DFT results

formula  case  functional  remark  ¹⁷O quadrupolar coupling constant C_Q [MHz]  EFG tensor asymmetry
InGaZnO4 with an amorphous structure  O atom (bonded to 2 In and 1 Ga; 3.20 Å from the defect) at an O vacancy holding one H (charge -1; as H on metal; the missing O was bonded to 2 Ga and 1 Zn; nearest metals Zn at 1.6 Å, Ga at 1.8 Å, Ga at 1.9 Å, Zn at 3.2 Å and In at 3.3 Å)  r²SCAN  such values missed their lab check; a learned potential made the glass; it may ionize in a larger cell; metals trap two of the electrons, and in HSE06 such forms are almost never as stable as charge +1; the sign means little, as η is near 1  3.78  0.99